Simulation summary

1. pristine (-111) facet of monoclinic-phase ZrO₂, ordered monolayer of the carboxylic acid C7HF5O2 (R-COOH → RCOO* + H*, R = pentafluorophenyl, H* on a surface anion): optB88-vdW on rev-vdW-DF2 geometries (remark: this kind of calculation missed its lab check) grafting density that minimizes the energy per molecule (candidates 2.25 and 3.38) 2.25 molecules/nm²
2. quartz (silicon dioxide) (No. 154), defect pair of an Al substitutional on Si and F in an interstitial position (Al_Si–Fᵢ), overall spin moment 1 μB when the defect charge is +1, 0 μB when it is 0: r²SCAN (remark: the same atoms are lower as another defect; one charge would lose its carrier to a band; depends on the cell's size; such energies were too low in their lab check) vertical luminescence energy for conduction-band electron capture, initial defect charge +1 6.32 eV, vertical absorption energy for exciting a valence band electron to the defect at charge +1 0.29 eV
3. the reaction AlCl* → Al* + Cl* on Al/Cu-terminated η2-CuAl(001) (axes b < c < a): harmonic transition-state theory on r2SCAN+rVV10//rev-vdW-DF2 (remark: the same calculation in rev-vdW-DF2 missed its lab check on barriers) log10(kf/s⁻¹) at 200 °C 7.8, log10(kf/s⁻¹) at 300 °C 8.7, log10(kf/s⁻¹) at 400 °C 9.2, 300 °C reverse rate constant per site at unit coverages, log10(k/s⁻¹) 7.8, log10 of the reactive uptake coefficient per gas-surface collision at T = 300 °C 0.0
4. GaN (gallium(III) nitride), defect pair of an Al substitutional on Ga and a Li substitutional on Ga (Al_Ga–Li_Ga), charge 0, spin 1, about C1 symmetry, nucleus: Li with 4 N at 1.92 to 2.32 Å, part of the defect, 2.27 Å from the atom with the most spin: HSE smallest-magnitude principal value of the ⁷Li hyperfine tensor -4.74 MHz, intermediate-magnitude principal component of the ⁷Li HFC tensor -5.67 MHz, largest-magnitude principal value of the ⁷Li hyperfine tensor -9.61 MHz
5. CoCl₂(10-14) + 1 CoCl₂ unit, reaction Co* + NMe3(g) → Co(NMe3)* at the added Co atom (originally bonded to 4 Cl), 1.49 nm^2 surface supercell: HSE06-D3(BJ)//r2SCAN+rVV10 (remark: not checked against measurements) energy change on ligand uptake -2.01 eV
6. adsorbed CH₃CH₂I on Mo(110) with preadsorbed N(CH₃)₂ at 4.5 per nm², cell cross-section 1.12 nm^2: rev-vdW-DF2 (remark: the program warned about an electronic state; the layer rearranges into a higher form than its reference, and a lower one may exist) nearest-neighbour I_ads–Mo_surf distance 2.75 Å, longest intra-adsorbate C-H bond length 1.10 Å, C-C bond length of the adsorbed species 1.51 Å, intra-adsorbate C–I bond length 2.33 Å
7. amorphous gallium zinc oxide with an atomic Ga:Zn ratio of 1:5, O atom (bonded to 2 Ga and 1 Zn; 3.64 Å from the defect) at interstitial H (charge -1; as H on metal; nearest metals Zn at 1.6 Å, Zn at 1.7 Å, Ga at 3.3 Å, Zn at 3.4 Å and Zn at 3.5 Å): LAK on r2SCAN geometries (remark: such values missed their lab check; a learned potential made the glass; usually not the lowest form at this charge; includes a lasting rearrangement of the glass; the sign means little, as η is near 1) oxygen-17 quadrupolar coupling C_Q -5.00 MHz
8. aqueous [Ga(C2H3O2)3(H2O)3], octahedral, singlet, ligand bound by 3 carboxyl O; ligand, in any protonation state: acetate: B3LYP-D4/C-PCM with no outer waters harmonic frequency of the highest-energy normal mode 3777 1/cm